DFT results

## CuCo3(PO4)4 in Pm
r2SCAN+U results
spacing between the uppermost valence band and the next one of like spin: 0.04 eV

## Fe3YBa2O8 in P4/mmm, tetragonal
r2SCAN+U results
spacing between the uppermost valence band and the next one of like spin: 1.08 eV